DFT results

When PbHg3S2Se2 [Cmm2, #35] is calculated with GGA-PBEsol, the formation energy per atom is -0.22 eV atom⁻¹.
When Zn4Se3S [P-43m, #215] is calculated with SevenNet-0 (machine-learned potential), the formation energy per atom is -0.74 eV atom⁻¹.
We ran GGA-PBEsol on AlNbF5 [Immm, #71] (remark: doubtful: a missing or small moment may come from starting with too little spin, or none) and found that its formation energy per atom is -2.58 eV atom⁻¹.
When Nb4ZrSTe9 [Cm] is calculated with r2SCAN+rVV10, the formation energy per atom is -0.69 eV atom⁻¹.
When Mg4AuCu2Al [C2/m] is calculated with MS-B86bl (remark: doubtful: it includes the strain energy of another functional's geometry), the formation energy per atom is -0.19 eV atom⁻¹.
We ran rVV10 on V5S2 [I4/mmm] and found that its formation energy per atom is -0.56 eV atom⁻¹.
When Ga3Nb2Si [Fddd, #70] is calculated with SevenNet-0 (machine-learned potential), the formation energy per atom is -0.35 eV atom⁻¹.
When TiZrSnSe6 [Cm, #8] is calculated with r2SCAN+rVV10, the formation energy per atom is -1.06 eV atom⁻¹.
We ran PET-OMat-S (machine-learned potential) on Ti2VZrSi4 [Pmmm, #47] and found that its formation energy per atom is -0.44 eV atom⁻¹.
When PtPdB [Cm, #8] is calculated with TM (remark: doubtful: it includes the strain energy of another functional's geometry), the formation energy per atom is -0.25 eV atom⁻¹.
When ScCuSeTe [R3m, #160] is calculated with r²SCAN, the formation energy per atom is -0.93 eV atom⁻¹.
We ran GGA-PBEsol on CaLi2AsP [Fmm2, #42] (ordered variant in Fmm2) (remark: doubtful: it relaxed to a cell whose proportions differ from the given one's by over 8%) and found that its formation energy per atom is -0.81 eV atom⁻¹.
We ran PET-OMat-S (machine-learned potential) on Ni3PtGe2 [P-6m2, #187] and found that its formation energy per atom is -0.22 eV atom⁻¹.
We ran HSE on InNi2Pd [I-4m2, #119] (remark: doubtful: it includes the strain energy of another functional's geometry) and found that its formation energy per atom is -0.20 eV atom⁻¹.
When ThSi2-type BaGe2 is calculated with r²SCAN, the formation energy per atom is -0.58 eV atom⁻¹.
When zircon (ZrSiO4) is calculated with r²SCAN, the formation energy per atom is -3.47 eV atom⁻¹. Experimentally, it has a formation enthalpy of -2033.4 kJ/mol (zircon).
We ran HSE on Rb3CsP2Cl10 [Pmm2, #25] and found that its formation energy per atom is -1.36 eV atom⁻¹.
When DyCd3 [Fm-3m, #225] is calculated with GGA-PBEsol (remark: not the ground state; doubtful: the cells may be in different spin or electronic states, so their differences needn't come from the stated change), the formation energy per atom is -0.30 eV atom⁻¹.
When TiHf2TaSi4 [Pmmm] is calculated with r2SCAN+rVV10 (remark: doubtful: it includes the strain energy of another functional's geometry), the formation energy per atom is -0.41 eV atom⁻¹.
When AgSrSb [P-6m2, #187] is calculated with r²SCAN, the formation energy per atom is -0.86 eV atom⁻¹.
When Sn6Ge3Si5 [R3m, #160] is calculated with GGA-PBEsol, the formation energy per atom is 0.12 eV atom⁻¹.
We ran r²SCAN on Sn4ZnPt3La2 [P-4m2, #115] and found that its formation energy per atom is -0.90 eV atom⁻¹.
When Zn3RuLa4 [Pmm2, #25] is calculated with GGA-PBEsol, the formation energy per atom is -0.23 eV atom⁻¹.
When Pd4Pt3Fe4Mn [Pmmm, #47] is calculated with MACE-MPA-0 (machine-learned potential) (remark: not the ground state), the formation energy per atom is -0.17 eV atom⁻¹.
When Sn2GePb [P-6m2, #187] is calculated with PET-OMAD-S (machine-learned potential), the formation energy per atom is 0.13 eV atom⁻¹.
When CoPt4CrP [P4/mmm, #123] is calculated with PET-OMat-S (machine-learned potential), the formation energy per atom is -0.26 eV atom⁻¹.
We ran r²SCAN on Sn3NbS5Se3 [Cm, #8] and found that its formation energy per atom is -0.57 eV atom⁻¹.
When Ba4MgZn3Ge4 [Imm2] is calculated with AM05, the formation energy per atom is -0.47 eV atom⁻¹.
We ran LDA on SnNiMn [P63/mmc, #194] and found that its formation energy per atom is -0.02 eV atom⁻¹.
When Zn2Pb3S4Se [R3m, #160] is calculated with GGA-PBEsol, the formation energy per atom is -0.47 eV atom⁻¹.
When AlIn4Sb4As [R3m, #160] is calculated with MACE-MPA-0 (machine-learned potential), the formation energy per atom is -0.14 eV atom⁻¹.
We ran PBEsol+D3(BJ) on Cd3Zn2STe4 [Cm] (remark: doubtful: it includes the strain energy of another functional's geometry) and found that its formation energy per atom is -0.34 eV atom⁻¹.